Calculations on the (001) surface of CaMg4Au2 (P4_2/mnm) (8.9 Å film) with r2SCAN+SOC yield a density of states within about 0.2 eV of the Fermi level of 0.305 states/eV per atom.
With evGW0@r2SCAN, we obtain for Li4SnO4 (Cmcm) a calculated band gap of 5.50 eV.
With PBEsol, we obtain for Sn substituting for Ga (site 2 of 3) in Y2RuNi3Ga4 (P-4m2) (1 in 16) a substitution energy of 0.28 eV.
Calculations on the (010) surface of Au3O4 (P2_1/c) (13.6 Å film) with r2SCAN yield a density of states within about 0.2 eV of the Fermi level of 0.591 states/eV per atom.
Calculations on a neutral Ti antisite on the Sc site in Sc3Ti5N8 (R-3m) (32-atom cell) with r2SCAN yield a density of states within about 0.4 eV of the Fermi level of 0.372 states/eV per atom.
Calculations on a neutral Pd antisite on the Sn site in Pd2CuSn (P4/mmm) (32-atom cell) with AM05 yield a density of states within about 0.4 eV of the Fermi level of 0.343 states/eV per atom.
Calculations on LaCu3S3 (R-3) with HISS yield a calculated widest gap near the Fermi level of 2.547 eV and a calculated gap between filled and empty levels of 2.547 eV.
With PET-OMat-S (machine-learned potential), we obtain for a neutral vacant As site (site 2 of 3) in Ga2Al4As3Sb3 (Pm) (24-atom cell, from the pure elements) a defect formation energy of 3.30 eV.